Simulation summary

Task: estimate the r2SCAN+D3(BJ) result for a 2D sheet of Ga₂SeS (space group R3m) (1 layer thick) (remark: doubtful).
Answer: electron affinity 3.67 eV